Calculated properties

Calculations on an O atom (bonded to 2 In, 1 Ga and 1 Zn; 2.92 Å from the defect) at an O vacancy holding two H (charge 0; as two H on metals; the missing O was bonded to 2 Ga and 1 Zn; nearest metals Ga at 1.9 Å, Zn at 2.1 Å, Ga at 2.2 Å, In at 3.4 Å and Ga at 3.7 Å) in low-density a-InGaZnO$_4$ model with ρ = 5.24 g·cm⁻³ with HSE06 on r2SCAN geometries (remark: such values missed their lab check; a learned potential made the glass) yield a ¹⁷O quadrupole coupling C_Q (eQV_zz/h) of 2.40 MHz.